Calculated properties

r2SCAN+rVV10 gives monoclinic TbGaSn2O7 (space group P21/c) a density of 6.64 g/cm³ and an energy above competing phases of 153 meV/atom.
r2SCAN+rVV10 predicts that monoclinic Zr4GeTe5 (space group C2/m) has a density of 6.52 g/cm³, an energy above competing phases of 30 meV/atom, a cohesive energy of 5.07 eV/atom and a states at Fermi level of 0.40 per eV per atom.